{"compound": "K3In4Bi4", "space_group": "Immm, No. 71", "method": "GGA-PBEsol", "intrinsic resistivity at 300 K [μΩ-cm]": 61}